Calculated properties

Mn4FePd3 (space group Pmmm, no. 47) by DFT (r2SCAN) → density of states within about 0.2 eV of the Fermi level 0.583 states/eV per atom, spin polarisation near the Fermi level -53.82 %, largest spin moment on one atom 4.030 μB
C28H32HgO9 (space group C2, no. 5) by rVV10 → energy of formation -0.37 eV/atom